First-principles data

the reaction SiClOCH(CH2N(CH3)2)(CH3)* → SiOCH(CH2N(CH3)2)(CH3)* + Cl* on Ni/Si-terminated NiSi(111) was studied in rev-vdW-DF2, where its breaking Si-Cl bond distance at the TS equals 2.41 Å, its abs(ν_imag) at the TS, rigid slab equals 51 cm⁻¹, its net QTAIM charge on the adsorbate in the transition state equals -0.59 e and its ZPE correction to the forward barrier equals -0.02 eV.
SiClOC(CH3)(CHC(CH3)(O))(a) fragmentation to SiOC(CH3)(CHC(CH3)(O))(a) + Cl(a) on (110)-oriented CsCl-type RuSi with Ru and Si in the terminating layer was studied in rev-vdW-DF2, where its breaking Si-Cl bond distance at the TS equals 2.89 Å, its abs(ν_imag) at the TS, rigid slab equals 70 cm⁻¹, its net QTAIM charge on the adsorbate in the transition state equals -0.08 e and its ZPE correction to the forward barrier equals -0.01 eV.